{"formula": "β-Si3N4(0001) with 6.0 NH2 and 6.0 NH per nm²", "case": "band of the rock of NH2 bonded to Mo (one mode per cell) at the reacting site after the step N-MoF5* + NH3 → N-MoF4(NH2)* + HF (earlier: MoF6 binds at N-H and loses F as HF; one surface proton had also moved), 1.5 nm² cell", "xc": "r2SCAN+rVV10", "remark": "such values missed their lab check in r2SCAN+rVV10; the product may have lower forms", "harmonic normal-mode frequency [1/cm]": 723}
{"formula": "Si in place of one Mo atom 2.3 Å below the stepped Mo(321) surface", "xc": "BEEF-vdW on rescaled rev-vdW-DF2 geometries", "remark": "the same calculation in rev-vdW-DF2 missed its lab check on pure metals", "substitution energy of Si for Mo relative to bulk Si and bulk Mo [eV]": -0.38, "seg. energy (ref. like site at depth 4.0 Å, negative favors this site) [eV]": -0.01}
{"formula": "reaction Rh(Me-amd)(CO)2* → Rh(CH3NC(CH3)NCH2)(CO)2* + H* on Rh(111)", "case": "Me-amd: N,N'-dimethylacetamidinate", "xc": "harmonic transition-state theory on r2SCAN+rVV10//rev-vdW-DF2", "remark": "the same calculation in rev-vdW-DF2 missed its lab check on barriers; a bond is so stretched that an adsorbate may be little more than its pieces; a ligand is bound by another atom than usual; the slab's lower magnetic state isn't used", "lg(k_rev/s⁻¹) at 300 °C, site-normalised, unit coverages": 4.4}
{"formula": "amorphous InGaZnO4", "case": "O atom (bonded to 2 In, 1 Ga and 1 Zn; to 1 In and 2 Ga without the defect; 2.39 Å from the defect) at an O vacancy holding one H (charge -1; as H on metal; the missing O was bonded to 1 In and 2 Ga; nearest metals Ga at 1.5 Å, Zn at 1.6 Å, Zn at 2.3 Å, Ga at 2.5 Å and Ga at 3.0 Å)", "xc": "r²SCAN", "remark": "such values missed their lab check; a learned potential made the glass; metals trap two of the electrons, and in HSE06 such forms are almost never as stable as charge +1", "C_Q (e²qQ/h) of ¹⁷O [MHz]": -3.59, "asymmetry parameter η of the electric field gradient tensor": 0.13}
{"formula": "bare Si(100), with buckled dimers (p(2×2))", "case": "F atom (bonded to Si of the surface) of reacted SiMe3F (split into C3H9Si (on Si) and F (on Si)), coverage 0.85 per nm²", "xc": "r2SCAN on r2SCAN+rVV10 geometries", "remark": "other products may be lower", "F Bader charge (ground state) [e]": -0.86, "Bader charge on F in the core-hole state, including the charge of the hole [e]": -0.06, "core-hole-induced increase in the adsorbate's Bader electron count (overestimates CT)": 0.09}
{"formula": "hydroxylated m-HfO2(-111) slab with 2.3 singly coordinated and 2.3 bridge-bonded OH groups per nm² of surface", "case": "surface O atom (bonded to H and Hf, and to Ru of the adsorbate; accepting an H bond from O; 0.1 Å above the adsorbate-free surface's top heavy atom) beside the adsorbed product of the step Ru(chd)(CO)3 → Ru(chd)(CO)2* + CO (chd = 1,3-cyclohexadiene), θ = 0.76 nm⁻²", "xc": "r2SCAN ΔSCF on r2SCAN+rVV10 geometries", "remark": "its lab check passed, but had no case like this; the product may have lower forms", "oxygen 1s ionisation energy referred to the adsorbate-free surface's vacuum level after calibration against a single measured line [eV]": 536.34, "EB(O 1s) − EB(substrate O 1s) [eV]": 1.13, "initial-state contribution to the substrate-referenced oxygen 1s binding-energy shift [eV]": 0.45, "ΔBE_final(O 1s) vs. substrate peak [eV]": 0.68}
{"formula": "vacancy-compensated Ba-doped Pca2₁ HfO2, Ba on 6.25% of cation sites and vacancies on 3.12% of O sites", "case": "mechanically free, single Hf30Ba2O62 SQS, monodomain, long axis as 1, polarization as 3, sign of P taken from the fluorite reference", "xc": "r2SCAN+rVV10", "e33^clamped-ion [C/m2]": 0.53, "internal-strain contribution to the piezoelectric constant e33 [C/m2]": -2.01, "clamped-ion elastic modulus C33 [GPa]": 420}
{"formula": "amorphous-phase GeO2", "case": "reaction Ge-O + H2O → Ge-OH + H-O of one molecule with one Ge-O bond, for one representative 1.76 Å Ge–O bond, attacked Ge coordinated by 4 O, leaving O by 2 Ge, Ge–O–Ge angle 126°", "xc": "r2SCAN+rVV10", "remark": "this method missed its lab check on reaction energies; a learned potential made the glass; other bonds change too", "change in Gibbs free energy on reaction at 1 bar per gaseous species and 25 °C [eV]": 0.50, "change in Gibbs free energy on reaction at 1 bar per gaseous species and 400 °C [eV]": 1.11, "change in Gibbs free energy on reaction at 1 bar per gaseous species and 900 °C [eV]": 1.87}
{"formula": "Si vacancy on the Si-terminated (210) surface of CsCl-type RuSi", "case": "bulk-terminated, minimum-surface-energy termination", "xc": "PBEsol + transition-state theory with r2SCAN vibrations", "remark": "the same calculation in r2SCAN missed its lab check on pure metals' adatoms; this ideal face wouldn't be stable in equilibrium", "log₁₀(D∥ / cm² s⁻¹) of the defect at 300 °C, parallel to [001]": -11.6, "base-10 logarithm of the surface mass-transport coefficient δD in cm³ s⁻¹ in the [001] direction at 100 °C, stoichiometric material": -29.3, "base-10 logarithm of the surface mass-transport coefficient δD in cm³ s⁻¹ in the [001] direction at 300 °C, stoichiometric material": -22.6, "base-10 logarithm of the surface mass-transport coefficient δD in cm³ s⁻¹ in the [001] direction at 400 °C, stoichiometric material": -20.7}
{"formula": "two-atom system of uncharged F and Se in free space", "case": "most stable electronic state found, E = 0 for the dissociated atoms", "xc": "scalar-relativistic PBE0", "remark": "not checked against measurements", "interaction energy at a separation of 1 Å [eV]": 38.78, "interaction energy at a separation of 1.1 Å [eV]": 20.12, "interaction energy at a separation of 1.2 Å [eV]": 9.341, "interaction energy at a separation of 1.3 Å [eV]": 3.156, "interaction energy at a separation of 1.4 Å [eV]": -0.323, "interaction energy at a separation of 1.5 Å [eV]": -2.191}
{"formula": "amorphous In-Ga-Zn-O (In:Ga:Zn = 2:1:1)", "case": "interstitial H (charge 0; with a neutral H atom or a hole on O)", "xc": "LAK on r2SCAN geometries", "remark": "not checked against measurements; a learned potential made the glass; such forms are almost never the stable ones; some sites ionize in HSE06", "square root of the second central moment of the full In, Ga and H EPR hyperfine pattern (mean over 5 sites) [mT]": 26.7, "square root of the second central moment of the full In, Ga and H EPR hyperfine pattern, minimum over 5 sites [mT]": 17.4, "total In, Ga and H hyperfine broadening of the ESR signal (1σ), highest of 5 sites [mT]": 54.8, "1σ scatter over 5 sites in the square root of the second central moment of the full ESR spectrum from In, Ga and H hyperfine splittings [mT]": 15.9}
{"formula": "monoclinic (P21/c) ZrO2 with La on 6.25% of the cation sites and compensating vacancies on 1.56% of the O sites, with the dopants filling adjacent cation planes in turn, normal to the polar phase's c axis", "case": "stress-free, Zr30La2O63 cell", "xc": "HSE", "remark": "not checked against measurements", "average ion-clamped dielectric constant ε∞": 4.46}
{"formula": "BiNb3", "sg": "Pm-3n, No. 223", "case": "crystal structure from r2SCAN", "xc": "PBEsol + Boltzmann transport with a constant relaxation time", "remark": "the same calculation in r2SCAN missed its lab check on Hall coefficients for a constant mean free path; the mean Hall coefficient's sign depends on the scattering that is assumed", "weak-field ordinary Hall coefficient at 295 K [×10⁻¹⁰ m³/C]": -2.46}
{"formula": "Cu (111), bare", "case": "reaction C6H6N* + H2O → aniline + OH* at a full inhibitor layer of aniline (bound by aniline → C6H6N* + ½ H2; 5.4 per nm²), simulation cell cross-section 1.48 nm²", "xc": "RPBE//r2SCAN+rVV10", "remark": "r2SCAN+rVV10 missed its lab check on layers' densities and losses; the reference surface relaxed to a lower form", "ΔE‡ (from the adsorbed state) [eV]": 0.20, "ETS relative to the separated reactants [eV]": 1.01, "reaction energy with the products still adsorbed, referenced to the separated reactants [eV]": 0.79, "ΔE, separated reactants → separated products [eV]": -1.72, "reaction energy between isolated reactants and isolated products, surface annealed [eV]": -1.97, "ΔE_des (gaseous product) [eV]": -2.51}
{"formula": "gas-phase dissociation InMe(NiPr2) → In(NiPr2) + CH3", "xc": "r2SCAN-D4//ωB97X-D3(BJ)", "remark": "not checked against measurements", "BDE(0 K) [eV]": 0.67}
{"formula": "HfZrO4", "sg": "Pc", "case": "Si on Hf's site next to interstitial H, an ordered alloy, in its lowest form at each charge", "xc": "HSE", "remark": "not checked against measurements", "variation in defect formation energy with Fermi level at the top of the valence band, charge state +1, isotropic volume change of -1.5% [meV]": -31, "variation in defect formation energy with Fermi level at the top of the valence band, charge state +1, isotropic volume change of +1.5% [meV]": 4, "E_form(ε_biax = -2%) − E_form(ε_biax = 0), (001) plane, q = +1, EF = EV [meV]": -92, "E_form(ε_biax = +2%) − E_form(ε_biax = 0), (001) plane, q = +1, EF = EV [meV]": -117, "strain-induced shift in formation energy for charge state q = +1 with EF at the valence band maximum, uniaxial stress along [100], ε = -1% [meV]": 102, "strain-induced shift in formation energy for charge state q = +1 with EF at the valence band maximum, uniaxial stress along [100], ε = +1% [meV]": -127}
{"formula": "bare Ru(0001)", "case": "adsorbed product of the step Ti(NMe2)4 → Ti(NMe2)3* + NMe2*, coverage 0.99 per nm²", "xc": "r2SCAN on r2SCAN+rVV10 geometries", "remark": "the product may have lower forms", "work function of the adsorbate-covered surface [eV]": 3.17}
{"formula": "Al on Si's site in a stack of amorphous SiO2 between Mo(110) electrodes with 1.8 more O per nm²", "case": "amorphous SiO2 region, 9.2 Å away from the last atomic plane of the electrode at interface 1, bonded to 4×O, 8.9×10¹³ cm⁻²", "xc": "LAK", "remark": "one site in one model; includes a wider rearrangement of the stack; a lone defect's would differ; not checked against measurements", "formation energy at the electrode's Fermi level (against fcc Al and Si) [eV]": -0.06}
{"formula": "dehydrated amorphous SiO2 with 1.4 free OH groups per nm² and strained, exposed Si atoms", "case": "reaction SiH3Me → SiCH5* + H* (SiH3Me = methylsilane), 1.45 nm² supercell, gas pressure 10 Pa", "xc": "transition-state theory on ωB97M-V//r2SCAN+rVV10", "remark": "r2SCAN+rVV10 missed its lab check on sticking probabilities; one patch of a glass that a learned potential made; the slab has a lower form; with estimated vibrations", "log10 of the forward rate constant from the adsorbed state (s⁻¹) at 250 °C": 6.5}
{"formula": "the gas-phase dissociative electron attachment e⁻ + MoF2Cl → MoF2 + Cl⁻", "xc": "r2SCAN-D4//ωB97X-D3(BJ)", "remark": "not checked against measurements", "thermochemical onset at 0 K [eV]": 0.64}
{"formula": "Si-on-Hf substitutional defect at a head-to-tail 90° domain wall parallel to (011) in polar o-phase (Pca21) Hf0.5Zr0.5O2", "case": "a twin that exchanges b and c, by the operation (a,c,b), cations ordered in planes that alternate along a, charge 0, defect at (0, 0, 0) of the non-polar parent's cell, one defect per 75 Å² of wall", "xc": "PBEsol on r2SCAN+rVV10 geometries", "remark": "not checked against measurements", "defect energy offset between the two domains, magnitude [eV]": 0.000}
{"formula": "hcp Re", "xc": "RPBE + Boltzmann transport", "remark": "the phonons aren't converged; the lattice has imaginary phonons at 295 K in one or more functionals", "phonon-limited electron mean free path at 295 K along the a axis, calculated as ρλ divided by the phonon-limited resistivity [nm]": 4.36, "electron mean free path λ along c at 295 K, from the ρλ product and the phonon-limited resistivity [nm]": 3.96, "current-weighted electron mean free path along the a axis at 295 K [nm]": 4.99, "electron mean free path along [001], weighted by contribution to the current, at 295 K [nm]": 5.07}
{"formula": "amorphous oxide of In and Zn in the atomic ratio 2:1", "case": "Zn atom (bonded to 4 O at 1.88 to 2.08 Å), defect-free, melt-quenched sample 2", "xc": "r2SCAN with semicore states", "remark": "such values missed their lab check; a learned potential made the glass", "⁶⁷Zn quadrupole coupling constant (C_Q) [MHz]": 32.3}
{"formula": "amorphous In-Ga-Zn-O (In:Ga:Zn = 5:1:6)", "case": "O atom (bonded to 1 In, 1 Ga and 1 Zn; 3.91 Å from the defect) at an O vacancy (charge 0; the missing O was bonded to 2 In and 1 Ga; nearest metals Ga at 1.5 Å, In at 1.8 Å, Zn at 3.2 Å, In at 3.3 Å and Zn at 3.4 Å)", "xc": "r²SCAN", "remark": "such values missed their lab check; a learned potential made the glass; includes a lasting rearrangement of the glass", "C_Q (e²qQ/h) of ¹⁷O [MHz]": -4.80, "asymmetry parameter η of the electric field gradient tensor": 0.89}